Simulation summary

When Ni at the Ba position in tetragonal perovskite BaTiO3 is calculated with HSE06 (remark: By its imaginary polar vibration the perfect crystal would distort at 0 K, and these numbers are for the undistorted form), the (1+/0) level relative to the valence band maximum is 1.30 eV, the (1+/0) level's depth below the conduction band minimum is 2.06 eV, the (0/1−) level relative to the valence band maximum is 2.95 eV, the (0/1−) level's depth below the conduction band minimum is 0.40 eV, the (1−/2−) level relative to the valence band maximum is 3.35 eV and the (1−/2−) level's depth below the conduction band minimum is 0.00 eV.